Computed values

amorphous-phase InGaZnO₄, O atom (neighbours Ga at 1.85 Å (which has 4 O), Ga at 1.95 Å (5 O), Ga at 2.14 Å (6 O), In at 2.17 Å (6 O)), pristine, quenched model 5, 1 eV broadening, energies calibrated against the measured ZnO peak
functional: r²SCAN with a full core hole
remark: such values missed their lab check; a learned potential made the glass
O K-edge absorption threshold (taken at a cross-section of 0.25 Mb): 532.96 eV
normalized first moment of the O K-edge XAS spectrum over 528–548 eV: 539.03 eV
O K-edge NEXAFS peak position (1st of 3): 534.6 eV
O K-edge photoabsorption peak location (no. 2 of 3): 536.2 eV
O K-edge absorption peak energy (3rd of 3 peaks): 538.9 eV

monoclinic (P21/c) ZrO2 with Se on 6.25% of the anion sites, relaxed lattice, Zr₃₂O₆₀Se₄ simulation cell
functional: r²SCAN+rVV10
remark: not checked against measurements
isotropic aggregate bulk modulus, (KV + KR)/2: 172 GPa
VRH shear modulus: 77 GPa

(0001)-oriented α-Al₂O₃ with a hydroxylated surface, 15.3 bridge-bonded OH per nm², reaction O-H* + WF6 → O-WF5* + HF (first ligand exchange), surface cell area 1.37 nm²
functional: r²SCAN+rVV10
W-O internuclear distance across the new bond in the optimized product structure: 1.78 angstrom

*MoH₂ → *MoH + *H over Mo(321)
functional: harmonic transition-state theory on rev-vdW-DF2
remark: this method missed its lab check on barriers
log10 of the rate constant of the forward reaction in s⁻¹ at 200 °C: 11.4
log10 of the rate constant of the forward reaction in s⁻¹ at 300 °C: 11.7
log10 of the rate constant of the forward reaction in s⁻¹ at 400 °C: 11.9
base-10 logarithm of the per-site reverse rate constant in s⁻¹ at 300 °C and unit coverages: 10.5

titanium nitride [Fm-3m], open step along [11-2] on the N-terminated (111) surface, unreconstructed, one layer high, from the vicinal (153) surface with terraces 4.5 Å wide, second lowest-energy edge termination in PBEsol at midway chemical potentials, whose least coordinated atom is N with 2 neighbours, stoichiometric
functional: PBEsol
remark: the same calculation in r2SCAN+rVV10 missed its lab check; may include a rearrangement that the flat terrace's cell can't make; the unreconstructed terrace may be unstable against steps
ledge formation energy per edge repeat unit: 917 meV
formation energy per unit length of step edge: 177.8 meV/Å

amorphous SiO2 of low density, one Ne atom, at one cell's lowest site, centred 2.91 Å from the nearest atom of the undisturbed glass, closest contact Ne to O 2.93 Å
functional: r²SCAN on r²SCAN+rVV10 geometries
remark: not checked against measurements; the glass is a bond-switching model
solution energy E_sol (gas-phase reference, negative = bound): -0.05 eV

gas-phase dissociation Si(nPr)F2 → Si(nPr)F + F
functional: PBE0-D3(BJ)//ωB97X-D3(BJ)
remark: not checked against measurements
D_0: 5.22 eV

CH₃ adsorbed on the Ru(10-11) surface
functional: r²SCAN+rVV10//rev-vdW-DF2
remark: the same calculation in rev-vdW-DF2 missed its lab check
adsorbate binding energy (negative = attractive): -2.65 eV
formation energy relative to CH₄(g) and H₂(g): -0.31 eV

Ca-doped tetragonal (P42/nmc) ZrO₂ with Ca on 9.38% of cation sites and compensating vacancies on 4.69% of O sites, zero stress, one Zr₂₉Ca₃O₆₁ special quasirandom structure (SQS)
functional: LDA
remark: the same calculation in r2SCAN+rVV10 missed its lab check; the polar phase is strongly distorted
relative energy (polar Pca2_1 phase = 0): -70.3 meV per formula unit

AlN(0001), with NH2 on three in four of the top Al atoms and NH3 on the rest, reaction N-H* + RuO4 → N-RuO3(OH)*, 1.00 nm² cell
functional: optB88-vdW//r²SCAN+rVV10
remark: not checked against measurements; the polar slab has an unscreened field
final-state energy with products adsorbed, relative to reactants at infinite separation: 0.94 eV

Co segregated at the Σ9 (114)[1-10] symmetric tilt grain boundary in fcc Rh, 1.23 nm² per solute atom
functional: PBEsol
remark: only its sign in r2SCAN was checked against measurements; the fracture surfaces are metastable
Rice-Wang ΔW_sep per solute, no solute migration to a better surface site after cleavage (< 0 embrittling): 0.06 eV

isolated Ta atom on a suspended pristine 1T-ZrS₂ monolayer
functional: HSE06+rVV10 on r²SCAN+rVV10 geometries
remark: not checked against measurements
activation energy for penetration of the sheet from the site where it lands: 1.89 eV

Zn-site-doped InGaZnO₄ (R3m, Lu/(Lu + Zn) = 6.25 at.%, N_Lu = 7.7×10²⁰ cm⁻³), crystalline, Ga and Zn in distinct layers, ordered neutral dopants, lattice constants fixed at pristine r2SCAN values, SOC neglected
functional: LAK on r²SCAN geometries
remark: the same calculation in HSE06 missed its lab check
theoretical bandgap shift upon doping, measured between the host-like band edges: 0.079 eV

amorphous gallium-zinc oxide (5:1 Ga:Zn), O vacancy holding one H (charge 0; as H on metal; the missing O was bonded to 3 Ga; nearest metals Ga at 1.9 Å, Ga at 1.9 Å, Ga at 2.0 Å, Ga at 3.6 Å and Zn at 3.7 Å)
functional: HSE06 on r²SCAN geometries
remark: not checked against measurements; a learned potential made the glass; this form is never the stable one in HSE06
square root of the second central moment of the full EPR spectrum due to In, Ga and H hyperfine interactions: 69.8 mT
standard deviation of the full EPR spectrum due to In, Ga and H hyperfine splittings excluding the largest-contributing nucleus: 48.3 mT
PR_spin (fraction of cell, ≈170 atoms): 0.038

amorphous 1:3:2 indium-gallium-zinc oxide, O atom (neighbours Ga at 1.83 Å (which has 4 O), Zn at 1.97 Å (4 O), In at 2.16 Å (4 O); 4.45 Å from the defect) at an O vacancy holding one H (charge 0; as H on metal; the missing O was bonded to 1 In, 1 Ga and 2 Zn; nearest metals Ga at 1.6 Å, Zn at 1.9 Å, In at 2.6 Å, Zn at 2.6 Å and Zn at 3.6 Å)
functional: r²SCAN
remark: a learned potential made the glass; it may ionize in a larger cell; this form is never the stable one in HSE06
s-channel spin population in the atom's projector augmented-wave sphere: 0.009 electrons
p component of the local spin magnetization in the PAW sphere: 0.056 electrons

a 5-layer stack of WSe2 in AbA BcB AbA BcB CaC stacking, sites lettered from the bottom, anions in capitals
functional: rev-vdW-DF2 with spin-orbit coupling
remark: not checked against measurements
theoretical band gap: 0.9 eV